First-principles data

* clean Al0.25Ga0.75N(10-10), reaction NH3(g) → NH2* + H* (dissociative adsorption; NH2 goes to the Ga atom and H to the N atom) at two bonded surface atoms (bare Ga and bare N), 1.29 nm² cell: RPBE//r2SCAN+rVV10 (remark: r2SCAN+rVV10 missed its lab check on barriers; one random arrangement of the alloy; the adsorbed state is at another site) activation barrier (from the adsorbed state) 1.15 eV
* unsupported (112) nanosheet comprising 8 cationic layers of t-ZrO2 (P42/nmc), top and bottom surfaces each with 2 H2O added per 37 Å², Miller indices of the 3.6 × 3.6 × 5.2 Å cell: r2SCAN+rVV10 (remark: not checked against measurements) energy of the crystal that it was cut from relative to the bulk monoclinic (P21/c) phase 60.9 meV per cation
* atomic Al adsorbed on Al/Rh-terminated RhAl(110): r2SCAN+rVV10//rev-vdW-DF2 (remark: the same calculation in rev-vdW-DF2 missed its lab check) formation energy (against Al(s)) -0.55 eV
* amorphous Al2O3 with 7.2 OH per nm², reaction Hf(MeCp)2Me(OMe) → Hf(MeCp)2(OMe)* + Me* (Hf(MeCp)2Me(OMe) = methoxo(methyl)bis(methylcyclopentadienyl)hafnium), 2.22 nm² cell, gas at 10 Pa: transition-state theory on HSE06-D3(BJ)//r2SCAN+rVV10 (remark: r2SCAN+rVV10 missed its lab check on sticking probabilities; includes a rearrangement of the surface; one patch of a glass that a learned potential made; the slab has a lower form; with estimated vibrations) log10 of the rate constant of the reaction from the adsorbed state in s⁻¹ (250 °C) 3.3
* wurtzite ZnO (P63mc), interstitial hydrogen adjacent to a copper-for-zinc substitution, q = 0, point group Cs: HSE06 at r2SCAN's lattice bond length H-O (at the defect) 0.975 Å, distance H···O (to the nearest acceptor that the defect's H faces) 2.482 Å
* uncovered (0001) face of cobalt, surface Co atom (bonded to 9 Co, and to N and F of the adsorbate; 0.3 Å above the adsorbate-free surface's top heavy atom) beside reacted NF3 (split into N (on Co) and 3 × F (on Co)), adsorption density 1.19 nm⁻²: RPBE ΔSCF on r2SCAN+rVV10 geometries (remark: its lab check passed, but had no case like this; its calibration, in a metal, may not carry over; other products may be lower; about the mean of a spin-split line) core-level Co 2p3/2 binding energy (from the Fermi level, calibrated to one measured line) 778.11 eV
* the gas-phase dissociative electron attachment e⁻ + ZrCp(NH2) → Zr(NH2)⁻ + Cp: B2GP-PLYP-D3(BJ)//ωB97X-D3(BJ) (remark: not checked against measurements; spin-contaminated) thermochemical threshold energy at 0 K 4.30 eV
* bare cubic TaN(100), distorted, reaction HfI4 → HfI3* + I*, A = 1.54 nm² per cell: rev-vdW-DF2//r2SCAN+rVV10 (remark: r2SCAN+rVV10 missed its lab check on barriers; a structure isn't fully relaxed; its electronic state is in doubt; the ideal slab's distortion is peculiar to this cell) transition-state energy (relative to the separated reactants) -3.34 eV
* Hf5Pd9P7 (Amm2), after r2SCAN structural relaxation, unit cell with a < c < b: r2SCAN with spin–orbit coupling + Boltzmann transport with a constant mean free path (remark: the same calculation in r2SCAN missed its lab check; so anisotropic that a polycrystal's value can lie far from the mean) ordinary weak-field Hall coefficient at 295 K (negative if electron-like) (field along a) -11.8 ×10⁻¹⁰ m³/C, ordinary weak-field Hall coefficient at 295 K (negative if electron-like) (field along b) 5.08 ×10⁻¹⁰ m³/C, ordinary weak-field Hall coefficient at 295 K (negative if electron-like) (field along c) 23.3 ×10⁻¹⁰ m³/C, ordinary weak-field Hall coefficient at 295 K (negative if electron-like) (averaged over directions) 5.54 ×10⁻¹⁰ m³/C
* F-adsorbed Cu(110) (θ = 22.3 F/nm², initially adsorbate-free surface), reaction F(g) → F(surface), surface area of 0.72 nm² per cell: r2SCAN+rVV10 (remark: this method missed its lab check; a rebuilt layer, which a real surface needn't reach) mean reaction energy (from zero up to this coverage) -3.83 eV
* Ti2AlN (P63/mmc): DFT (r2SCAN) mean Bader charge of Ti 1.35 e, mean Bader charge of Al -0.84 e, mean Bader charge of N -1.85 e
* a-Si2N2O with mixed termination (1.7 NH2 + 3.4 OH + 3.4 NH per nm²), reaction N-H* + MoCl5 → N-MoCl4* + HCl at a full inhibitor layer of (dimethylamino)trimethylsilane (bound by SiMe3(NMe2) + H* → SiC3H9* + C2H7N; 2.5 per nm²), A = 1.18 nm² per cell: r2SCAN+rVV10 (remark: not checked against measurements; its edge-sharing tetrahedra may be unusually reactive; one patch of a glass that a learned potential made; the slab has a lower form) transition-state energy (relative to the separated reactants) 0.01 eV, activation barrier (from the adsorbed state) 0.59 eV, shift of the transition-state energy by the inhibitor (inhibited less uninhibited surface, each at its best site) 0.56 eV, reaction energy (from the separated reactants to the separated products) 0.34 eV
* boron at a Σ3 (112)[1-10] symmetrical tilt grain boundary in face-centered cubic rhodium, interstitial, 5.65 solute atoms/nm²: LAK + Landauer transport (remark: the same calculation in r2SCAN missed its lab check on pure metals' clean boundaries; the functionals differ widely on the added resistance; may not be converged) specific resistance added to the clean boundary's 0.026 fΩ m², specific resistance 0.374 fΩ m², mean electron reflection probability 46.6 %, Landauer conductance per area 1.247 ×10¹⁵ S/m²
* a-SiBCN (8 at.% H, Si28B24N54C8H10 supercell), one H2O molecule, migration saddle point at a single cell's bottleneck, within a ring of 4 Si, 5 B and 9 N, nearest atom of the unperturbed glass 1.78 Å from the center, O–H the shortest contact at 1.86 Å: r2SCAN+rVV10 (remark: the glass is a bond-switching model; for the intact gas, which may also react with the glass; a lower path may be missing) harmonic wavenumber of the guest with the glass held still (highest mode) 3730 cm-1, harmonic wavenumber of the guest with the glass held still (2nd highest mode) 3640 cm-1, harmonic wavenumber of the guest with the glass held still (3rd highest mode) 1600 cm-1, harmonic wavenumber of the guest with the glass held still (4th highest mode) 610 cm-1, harmonic wavenumber of the guest with the glass held still (5th highest mode) 470 cm-1, harmonic wavenumber of the guest with the glass held still (6th highest mode) 320 cm-1
* InGaZnO4 (P2/m), antisite zinc on the gallium sublattice adjacent to a magnesium-for-zinc substitution, Ga and Zn ordered in rows, charge 0, spin 1/2, about C1 symmetry, nucleus: In with 6 O at 2.16 to 2.21 Å, 4.61 Å from the atom with the most spin: PBEsol on HSE06 geometries quadrupole coupling eQVzz/h of ¹¹⁵In 141 MHz, net spin on the atom (in its Voronoi cell) 0.000 electrons
* bare tetragonal W2N(001), of the β-Mo2N type, reaction MoO2Cl2 → MoO2Cl* + Cl*, A = 1.46 nm² per cell: RPBE//r2SCAN+rVV10 (remark: r2SCAN+rVV10 missed its lab check on barriers; a lower path may exist; its electronic state is in doubt; the slab has a lower form) activation barrier (from the adsorbed state) 0.45 eV, transition-state energy (relative to the separated reactants) -3.75 eV
* In-Zn-O in the amorphous phase (In:Zn at. ratio 1:1), O atom (bonded to 3 In and 1 Zn at 2.00 to 2.26 Å), quenched sample no. 4, free of defects: r2SCAN with semicore states (remark: such values missed their lab check; a learned potential made the glass) quadrupole coupling C_Q of ¹⁷O -1.22 MHz
* amorphous phase of In-Ga-Zn-O with 10:1:1 cation stoichiometry, In atom (with a share of the trapped electrons; neighbours O at 2.15, 2.21, 2.24, 2.27 and 2.42 Å; nearest metal In at 3.20 Å; 1.81 Å from the defect) at an O vacancy (charge 0; the missing O was bonded to 3 In; nearest metals In at 1.8 Å, In at 1.8 Å, In at 3.0 Å, In at 3.2 Å and In at 3.5 Å): LAK ΔSCF on r2SCAN geometries (remark: not checked against measurements; a learned potential made the glass) core-level In 3d binding-energy shift (relative to its element's mean in the defect-free film) -0.27 eV
* clean (110) facet of W, reaction [I]* + HfCl4 → Cl* + [I]HfCl3* at a full inhibitor layer of iodoethane (bound by EtI → C2H4* + I* + ½ H2; 2.7 per nm²), less one molecule per cell,, 1.48 nm² slab cell, gas phase at 10 Pa: transition-state theory on r2SCAN+rVV10 (remark: not checked against measurements; the product can fall back, so it assumes a further step that takes 1 s; the reference layer relaxed to a lower form; with estimated vibrations) log10 of the net rate per site in s⁻¹, ignoring competing reactions (150 °C) 3.5, log10 of the net rate per site in s⁻¹, ignoring competing reactions (250 °C) 2.9, log10 of the net rate per site in s⁻¹, ignoring competing reactions (350 °C) 2.4
* β-Si3N4 (P63/m), platinum-for-silicon substitution, charge -3, spin 1/2, about C1 symmetry, nucleus: N with 3 Si at 1.70 to 1.82 Å, 3.02 Å from the atom with the most spin: hybrid DFT (HSE06) principal ¹⁴N hyperfine value (smallest in size) 3.77 MHz, principal ¹⁴N hyperfine value (middle in size) 3.83 MHz, principal ¹⁴N hyperfine value (largest in size) 5.64 MHz, core-polarization part of the isotropic ¹⁴N hyperfine coupling -0.42 MHz
* Pt (Fm-3m), freestanding nanowire (growth direction [111], diameter 1.25 nm), temperature 300 K, axial current flow, 55 atoms in the 1D unit cell: r2SCAN on rescaled PBEsol geometries (remark: not checked against measurements) ballistic conductance 8.72 G₀, ballistic conductance per cross-sectional area 0.547 ×10¹⁵ S/m², ratio to the bulk's ballistic conductance per area 0.273, ratio to the bulk's conductivity (at the same constant relaxation time) 0.104
* one Mo atom on a free-standing pristine PtSe2 monolayer with the octahedral 1T structure: rev-vdW-DF2 on r2SCAN+rVV10 geometries (remark: not checked against measurements) barrier to pass through the sheet from its deepest site 2.61 eV
* Ta on Mo's site beside O on S's site in free-standing monolayer 2H-MoS2: r2SCAN+rVV10 most stable charge with Fermi level in mid gap -1 e
* isolated neutral Al–Hg atom pair, lab energies for Hg on stationary Al, classical scattering off the repulsive wall of the lowest electronic state found: scalar-relativistic r2SCAN (remark: not checked against measurements) nuclear stopping cross section (at 843 eV) 721 eV Å², nuclear stopping cross section (at 2530 eV) 1330 eV Å², nuclear stopping cross section (at 8434 eV) 2290 eV Å², nuclear stopping cross section (at 25303 eV) 3450 eV Å²